First-principles data

AlP (aluminum monophosphide) (P4₂/mnm, tetragonal), (100) plane strained biaxially by +3% | GGA-PBEsol (remark: doubtful) | εs: 10.9; vs experimental value: unstrained AlP (zincblende, F-43m): static permittivity 9.8 (298 K)
TaAg₃SSe₃ (R3m, rhombohedral), (0001) plane strained biaxially by -2.25% | r2SCAN meta-GGA | εs: 5.4
ordered Sn₀.₅Ge₀.₅Se₂ (P-42c, tetragonal) | r2SCAN meta-GGA (remark: doubtful) | εs: 10.1
SrS₃ (strontium trisulfide) (Aea2, orthorhombic) | r2SCAN+D3(BJ) (remark: doubtful) | εs: 11.1